DFT results

Sc2AlN3 (C2/c)
functional: PET-OMat-S (machine-learned potential)
volume: 11 Å³ per atom

copper aluminum molybdenum selenide CuAlMo2Se8 (P2)
functional: r2SCAN
volume: 20 Å³ per atom

hafnium zirconium niobium oxide Hf2ZrNbO8 (Amm2)
functional: PET-OMat-S (machine-learned potential)
volume: 11 Å³ per atom

chromium iron vanadium oxide CrFe3V4O16 (C2)
functional: PBE+U
volume: 13 Å³ per atom